Relaxed structures from a DFT study of hexafluorobutadiene adsorbed on hydroxylated β-Ga2O3(010), with 5.8 terminal OH and 5.8 bridging OH per nm²

They can include metastable forms and reference structures, such as a clean host or a free molecule. Learned potentials proposed many of the starting structures, and made any amorphous part.

A slab (C4F6Ga48H32O88), relaxed in r2SCAN+rVV10 with the first 64 atoms held:
178
Lattice="11.595 0 0 -2.9132 11.8541 0 0 0 33" pbc="T T F"
H 0.086 2.013 5
H 5.877 2.017 5.003
H 3.481 5.823 5.08
H 9.279 5.826 5.08
H 0.776 6.104 5.14
H 6.575 6.106 5.142
H 3.143 9.469 5.338
H 8.938 9.467 5.337
O 2.661 6.245 5.365
O 8.458 6.245 5.366
O -0.102 5.953 5.536
O 5.697 5.956 5.538
O 2.764 10.25 5.752
O 8.56 10.249 5.751
O -0.211 1.915 5.909
O 5.583 1.913 5.912
H -0.789 7.461 6.334
H 5.008 7.463 6.335
H 4.661 0.448 6.402
H 10.461 0.448 6.402
H -1.98 11.414 6.382
H 3.818 11.414 6.382
H 4.384 3.201 6.571
H 10.173 3.206 6.567
Ga 0.117 4.928 7.009
Ga 5.914 4.929 7.009
Ga 2.827 6.977 6.999
Ga 8.624 6.977 7
O 1.466 0.061 7.066
O 7.263 0.061 7.067
O -1.32 7.886 7.054
O 4.476 7.888 7.054
O 1.3 11.826 7.138
O 7.098 11.827 7.137
O 1.547 3.789 7.156
O 7.344 3.789 7.156
O 4.306 3.982 7.152
O 10.102 3.982 7.155
O 1.374 8.075 7.207
O 7.172 8.075 7.207
Ga 1.709 9.922 7.244
Ga 7.506 9.922 7.244
Ga 1.116 1.959 7.26
Ga 6.912 1.959 7.261
Ga 2.921 4.041 8.534
Ga 8.717 4.042 8.535
Ga 4.236 1.048 8.644
Ga 10.034 1.049 8.644
O 2.686 2.036 8.598
O 8.483 2.036 8.598
O 0.06 5.902 8.586
O 5.857 5.903 8.587
O 2.857 5.961 8.554
O 8.654 5.961 8.554
Ga -0.029 7.827 8.558
Ga 5.768 7.827 8.558
O 0.17 9.835 8.603
O 5.967 9.835 8.604
Ga -1.381 10.825 8.586
Ga 4.416 10.825 8.587
O 2.834 9.941 8.747
O 8.632 9.941 8.747
O 0.025 1.931 8.768
O 5.823 1.93 8.769
O -1.297 7.885 10.049
O 4.504 7.889 10.046
O 1.546 3.846 10.143
O 4.158 3.97 10.053
O 9.949 3.981 10.059
Ga -0.031 4.842 10.07
Ga 5.764 4.845 10.077
Ga 2.897 7.007 10.065
Ga 8.693 6.999 10.076
O 4.275 0.039 10.19
O 10.069 0.047 10.196
Ga 1.327 1.874 10.207
Ga 7.122 1.873 10.217
O 7.339 3.846 10.156
O 1.326 8.013 10.157
O 7.126 8.018 10.153
Ga 1.553 9.983 10.21
Ga 7.35 9.992 10.202
O -1.397 11.82 10.156
O 4.393 11.818 10.165
Ga 2.998 4.037 11.561
Ga 8.786 4.051 11.567
O 0.044 5.905 11.583
O 5.844 5.905 11.592
O 2.828 5.955 11.585
O 8.611 5.968 11.613
Ga -0.14 7.819 11.572
Ga 5.67 7.819 11.561
Ga 4.353 1.042 11.729
Ga 10.151 1.061 11.737
O 0.175 1.917 11.745
O 2.782 2.048 11.676
O 8.57 2.06 11.686
O 0.094 9.796 11.684
O 5.889 9.81 11.68
O 8.508 9.948 11.75
Ga -1.472 10.815 11.696
Ga 4.311 10.814 11.714
O 5.965 1.913 11.773
O 2.702 9.942 11.755
O 4.301 3.995 13.029
O 10.064 4 13.033
O 4.385 7.855 13.03
Ga 0.066 4.876 13.089
Ga 5.872 4.916 13.126
Ga 2.807 6.945 13.119
O -1.402 7.854 13.06
Ga 1.423 1.917 13.233
Ga 7.224 1.908 13.241
O 1.643 3.919 13.162
O 7.415 3.908 13.22
Ga 8.599 6.974 13.155
O 1.259 7.939 13.215
O 7.033 7.956 13.182
Ga 7.237 9.961 13.212
O 4.292 0.007 13.277
O 10.086 0.038 13.29
Ga 1.458 9.931 13.257
O -1.422 11.828 13.275
O 4.374 11.832 13.284
Ga 3.182 4.014 14.524
Ga 8.97 4.007 14.547
Ga 5.496 7.876 14.528
O 0.05 2.022 14.63
O 2.784 2.177 14.636
O 0.094 5.909 14.63
Ga -0.276 7.807 14.565
O 8.559 2.147 14.675
O 2.827 5.885 14.675
O 8.634 5.91 14.705
O 5.871 5.989 14.67
O 0.074 9.673 14.655
O 5.902 9.723 14.68
O 8.563 9.819 14.718
O 2.82 9.889 14.708
Ga -1.396 10.711 14.72
Ga 4.205 1.041 14.779
Ga 10.041 1.083 14.811
O 5.856 1.938 14.812
Ga 4.431 10.797 14.796
H 0 2.794 15.223
H 2.916 9.07 15.235
H -0.373 5.426 15.354
H 5.369 5.499 15.368
H 3.295 6.403 15.382
H 9.162 6.404 15.395
H 6.412 1.607 15.547
H 8.018 10.134 15.463
H 5.138 3.462 15.665
O 10.289 4.025 15.904
O 4.466 4.114 15.944
O 4.162 7.769 15.87
O -1.314 7.49 16.072
O 7.235 0.049 16.304
O 10.471 0.124 16.314
F 3.84 0.169 16.292
O -1.585 11.476 16.451
H 0.399 0.031 16.579
H -1.593 8.259 16.575
H 2.108 0.153 16.712
H 9.982 4.062 16.814
H 4.395 8.035 16.764
H 9.82 0.146 17.031
H 4.479 3.62 17.425
F 4.738 10.096 17.54
C 4.405 11.442 17.54
F 6.648 2.496 17.577
F 8.449 0.181 18.172
C 5.473 2.163 18.172
O 4.605 3.125 18.309
C 3.213 11.61 18.421
C 5.31 0.866 18.594
F 2.955 10.553 19.206
F 4.16 0.633 19.256
